First-principles data

Within HSE06 ΔSCF on r2SCAN+rVV10 geometries, an O atom (in Cl4HOSi2; bonded to H and Si; donating an H bond to O) of the adsorbed product of the step O-Si(SiCl3)Cl2* + H2O → O-Si(SiCl3)Cl(OH)* + HCl (earlier: Si2Cl6 binds at O-H and loses Cl as HCl; SiCl3 = trichlorosilyl) on a-SiO$_{2}$ (4.1 OH/nm²) (surface coverage 0.69 nm⁻²) (remark: not checked against measurements; one small patch, and a learned potential made the glass; the surface is metastable, as it has a lower form; the product may have lower forms) is found to have an O 1s chemical shift referenced to the oxygen atom bonded to 2 H in the free H$_{2}$O molecule of -1.79 eV.
A Mo atom (in ClMoO2; bonded to 2 O and Cl, and to O of the surface) of the adsorbed product of the step MoO2Cl2 → MoO2Cl* + Cl* on Ru(0001)-(2×2) with 0.25 ML of O in hcp sites (surface coverage 0.99 nm⁻²) was studied in r2SCAN ΔSCF on r2SCAN+rVV10 geometries (remark: not checked against measurements; the product may have lower forms; less sure for a transition metal in a compound), where its Mo 3d5/2 core-level shift (CLS) referenced to Mo with 2 O and 2 Cl neighbors in the free MoO$_{2}$Cl$_{2}$ molecule, with the adsorbate-free substrate's work function added equals -4.39 eV, its molybdenum 3d5/2 binding-energy shift due to initial-state effects, relative to Mo bonded to 2 O and 2 Cl in an isolated MoO$_{2}$Cl$_{2}$ molecule, aligned to vacuum by adding the adsorbate-free slab's work function equals -0.66 eV and its final-state (screening) part of the Mo 3d5/2 shift (relative to Mo bonded to 2 O and 2 Cl in gaseous MoO2Cl2, after adding the adsorbate-free surface's work function) equals -3.73 eV.
the gas-phase dissociation ReO3H⁻ → ReO2H⁻ + O was studied in ωB97M-V//ωB97X-D3(BJ) (remark: not checked against measurements), where its dissociation energy (T = 0 K) equals 5.70 eV.
Within rev-vdW-DF2, Al(acac)Cl2 adsorbed on Al/Ir-terminated IrAl(110) (acac: acetylacetonate) (remark: this method missed its lab check; some starts fell apart, so it may be short-lived) is found to have an adsorption energy (negative values indicate binding) of -1.81 eV and a formation energy w.r.t. Al(s) + CH$_{4}$(g) + H$_{2}$O(g) + HCl(g) + H$_{2}$(g) of -0.71 eV.
the gas-phase reaction SiPh(OMe)3 + NH3 → SiPh(NH2)(OMe)2 + MeOH was studied in transition-state theory on ωB97M(2)//PBE0-D3(BJ) (remark: not checked against measurements; the barrier from the reactants' complex may be much higher), where its log10 of the rate per molecule in s⁻¹ at a co-reactant partial pressure of 100 Pa and 200 °C equals -12.6, its log10 of the rate per molecule in s⁻¹ at a co-reactant partial pressure of 100 Pa and 300 °C equals -10.1 and its log10 of the rate per molecule in s⁻¹ at a co-reactant partial pressure of 100 Pa and 400 °C equals -8.3.
Within LAK on r2SCAN geometries, Fd-3m Ge_(1−x)P_x with x = 1.85% (8.1×10²⁰ substitutional P atoms per cm³) (neutral dopants in a periodic supercell, undoped r2SCAN lattice parameters, without SOC, CBM taken at L) (remark: the same calculation in HSE06 missed its lab check; the sampled k-points may miss some valleys) is found to have an electron optical mass of 0.197 m_e and a bare plasma energy of 2.38 eV.
single Co atom on unsupported 1H-phase MoSe$_{2}$ monolayer with one substitutional O at an upper-face Se site (relaxed adsorption configuration, approached from below) was studied in r2SCAN+rVV10 (remark: this method missed its lab check), where its atom height above the monolayer mid-plane equals -2.59 Å.
Within RPBE//rev-vdW-DF2, N$_{2}$_ads on tungsten (110) (remark: the same calculation in rev-vdW-DF2 missed its lab check) is found to have an adsorption energy (negative values indicate binding) of -0.90 eV and a ΔE$_{f}$ [NH$_{3}$(g)/H$_{2}$(g) reference] of 0.71 eV.
TaBr$_{5}$ + CH$_{3}$OH → Ta(CH$_{3}$O)Br$_{4}$ + HBr (gas-phase protonolysis) was studied in PBE0-D3(BJ)//ωB97X-D3(BJ) (remark: the same calculation in ωB97M-V missed its lab check on transition metals' reaction enthalpies), where its enthalpy change from reactants to products at 298 K equals -35.2 kJ/mol.
Within DFT (PBEsol), Al at the coincidence interface of Ir(111) with Ti-terminated TiN(111) (one solute atom per 1.02 nm², matched at 16:13 surface cells, rotated by 13.9°, TiN strained by 0.8% and 0.8%) (remark: not checked against measurements; an idealized interface, with no sites tried inside the TiN) is found to have a solute segregation energy to the lowest-energy site from a substitutional site in bulk Ir (negative if bound) of -0.05 eV.
Zr impurity at the Σ5 (210)[001] symmetric tilt grain boundary in face-centered cubic Cu (solute concentration at the boundary of 1 atom/0.86 nm²) was studied in DFT (PBEsol) (remark: only its sign in r2SCAN was checked against measurements), where its Rice-Wang ΔW$_{sep}$ per solute, most favorable free-surface site on either side of the fracture (< 0 embrittling) equals 0.67 eV.
Ga on Zn's site next to a vacancy of O in InGaZnO4 [P2/m] (with its cations ordered, on the O site with 3 In + 1 Zn neighbours at a mean 2.12 Å, net spin 0 μB at charge +3 and 1 μB at charge +2) was studied in r2SCAN meta-GGA (remark: one charge is never the lowest (negative U); the pair isn't bound at some charges; such barriers missed their lab check, and real ones can be far lower), where its E$_{b}$,p (classical, CC diagram, q = +2 before capture) equals 0.08 eV.